Simulation summary

When C on O's site in monoclinic ZrO2 (P21/c) (charge +3, spin 1/2, on the O site with 3 Zr at a mean 2.09 Å, about C1 symmetry, nucleus: Zr with 6 O at 2.06 to 2.21 Å and 1 C at 2.33 Å, 2.33 Å from the atom with the most spin) is calculated with r2SCAN on HSE06 geometries (remark: the isotropic part lacks core polarization; in a test radical the isotropic part was over 25% off the all-electron value), the axial ⁹¹Zr hyperfine coupling b (A∥ = a + 2b) is -11.2 MHz.